Simulation summary

We ran hybrid DFT (HSE06) on hafnium-site magnesium in baddeleyite-type hafnium(IV) oxide (q = +1, 1 unpaired spin) and found that its nearest-neighbor Mg–O distance is 2.02 Å, its Mg–O stretching force constant for the nearest O atom is 3.6 eV/Å², its interatomic distance r_Mg–O (2nd nearest O) is 2.03 Å, its radial Mg–O force constant kr (2nd closest neighbouring O atom) is 2.9 eV/Å², its Mg–O distance (3rd nearest O atom) is 2.04 Å and its k_stretch(Mg–O) for the 3rd nearest O is 5.6 eV/Å².